DFT results

| Crystal | Case | Theory | Remark | Result |
|---|---|---|---|---|
| substrate-free HfO2 film 5 cation layers thick, cut parallel to the (111) plane of the monoclinic P21/c crystal | 1 H2O(ads) per side per cell, cell area 49 Å² | r2SCAN+rVV10 | this method missed its lab check | surface energy (mean of both faces, relative to the crystal and free H2O at 0 K) 1.10 J/m2; energy change from the bare film (per H2O taken up, negative if favorable) -1.896 eV |
| substrate-free ZrO2 film 2 cation layers thick, cut parallel to the (-111) plane of the monoclinic P21/c crystal | lattice relaxed parallel to the surface, original as-cut areas, both faces bare | PBEsol on r2SCAN+rVV10 geometries | not checked against measurements | surface energy (mean of both faces) 0.97 J/m2; energy relative to the bulk monoclinic (P21/c) phase 673.8 meV per cation; magnitude of the difference between its faces' vacuum levels 0.00 eV |
| vacuum-separated Hf0.5Zr0.5O2 (111) slab containing 6 cation planes and constructed from the non-centrosymmetric orthorhombic structure (space group Pca2_1) | polarization along c, Hf and Zr on alternating planes, (1×2) surface cell of 91 Å² with 2 OH⁻ bound to the positive side and 2 H⁺ to the negative side | one-shot HSE06 on r2SCAN+rVV10 orbitals and geometries | not checked against measurements | surface energy (mean of both faces, relative to the crystal and free H2O at 0 K) 0.94 J/m2; energy relative to the bulk monoclinic (P21/c) phase and free H2O at 0 K 288.9 meV per cation; energy of the crystal that it was cut from relative to the bulk monoclinic (P21/c) phase 66.1 meV per cation; energy change from the bare film (per pair of charges put on the faces, taking up H2O, negative if favorable) -2.142 eV |